SiF₃-NHSiH₃ + H₃PO₄ reaction in water (Si–N bond breaking, silicon nitride cluster model), associative attack at 1 molar etchant, with 6 more water molecules included explicitly
functional: PBE0-D3(BJ)/SMD//B3LYP-D4
remark: this method missed its lab check
Gibbs energy of the third intermediate relative to the separated reactants (adduct, 25 °C): -21.7 kJ/mol
Gibbs energy of the fourth transition state relative to the separated reactants (H transfer, 25 °C): -12.2 kJ/mol
Gibbs energy of the fourth intermediate relative to the separated reactants (adduct, 25 °C): -23.2 kJ/mol
Gibbs energy of the fifth transition state relative to the separated reactants (Si-N breaks, 25 °C): 17.7 kJ/mol
Gibbs energy of the product complex relative to the separated reactants (25 °C): -40.8 kJ/mol